First-principles data

| Crystal | Space group | Case | Theory | Remark | Energy of formation [eV] |
|---|---|---|---|---|---|
| CaAl3Ge | P1 | neutral Al vacancy (site 1 of 3), 25-atom cell, from the pure elements | MACE-MPA-0 (machine-learned potential) | doubtful | 0.2 |
| Si$_7$C$_5$ | Pm | neutral carbon vacancy defect (Vac$_{C}$) (site 1 of 5), in the silicon-rich limit, using a cell of 48 atoms | HSE06 | doubtful: it includes the strain energy of another functional's geometry | 2.2 |
| Mn | Cmcm | neutral H interstitial, 24-atom cell, from the pure elements | r2SCAN | - | -0.1 |
| sulfur | P2$_1$2$_1$2$_1$ | neutral sulfur vacancy (Vac$_{S}$) (site 1 of 4), 32 atoms per supercell, pure elements as reference | r2SCAN+D3(BJ) | - | 0.2 |
| Mg2IrCu3 | R-3m | neutral Ir-on-Mg antisite, 24-atom cell, from the pure elements | vdW-DF2 | doubtful: it includes the strain energy of another functional's geometry | 1.2 |
| Ba$_3$Zr$_2$TaO$_9$ | P$\bar{3}$m1 | neutral zirconium-on-barium antisite (Zr$_{Ba}$) (site 2 of 2), 30 atoms per supercell, pure elements as reference | LDA | doubtful: it includes the strain energy of another functional's geometry | 4.0 |
| Nb$_5$B$_2$As | Fmmm | neutral boron vacancy defect (Vac$_{B}$), 32 atoms per supercell, pure elements as reference | HSE06 | doubtful: it includes the strain energy of another functional's geometry | 3.7 |
| SrPtCuAs2 | P4/nmm | neutral Cu vacancy, 30-atom cell, from the pure elements | r2SCAN | - | 0.3 |
| Sc$_4$Au$_3$In | R$\bar{3}$m | neutral gold vacancy defect (Vac$_{Au}$) (14-fold site), 32 atoms per supercell, pure elements as reference | r2SCAN | - | 2.3 |
| ZrNiGe$_2$ | P4/nmm | neutral zirconium vacancy defect (Vac$_{Zr}$), 32 atoms per supercell, pure elements as reference | HSE06 | doubtful: it includes the strain energy of another functional's geometry | 4.1 |
| HCoO2 | R-3m | neutral H vacancy, 64-atom cell, from the pure elements | r2SCAN+rVV10 | doubtful: the cell's symmetry or starting geometry may have kept it from a lower structure | 2.0 |
| BaAu$_3$Bi$_3$ | P6$_3$/m | neutral barium-on-bismuth antisite (Ba$_{Bi}$), 28 atoms per supercell, pure elements as reference | HSE06 | doubtful: it includes the strain energy of another functional's geometry | -1.8 |
| Sn5Ge9Si2 | Cm | neutral Sn vacancy (site 5 of 5), 48-atom cell, from the pure elements | SevenNet-l3i5 (machine-learned potential) | - | 1.4 |
| Mo$_2$VO$_6$ | P4$_2$/mnm | neutral molybdenum-on-vanadium antisite (Mo$_{V}$), 36 atoms per supercell, pure elements as reference | PBEsol | doubtful | 1.8 |
| SrRhGa$_6$ | P4/mmm | neutral rhodium interstitial (Rh$_{i}$), 32 atoms per supercell, pure elements as reference | TM | doubtful: it includes the strain energy of another functional's geometry | -1.1 |
| HfTaSe$_3$Te | P3m1 | neutral selenium vacancy defect (Vac$_{Se}$) (site 1 of 3), 24 atoms per supercell, pure elements as reference | rVV10 | - | 3.7 |